Computed values

wurtzite GaN in P63mc, Cd on Ga's site next to interstitial Ga, charge +1, spin 1/2, about Cs symmetry
functional: hybrid DFT (HSE06)
remark: this charge is never the stable one
total cadmium spin population: 0.02 electrons
total gallium spin population: 0.42 electrons
total nitrogen spin population: 0.56 electrons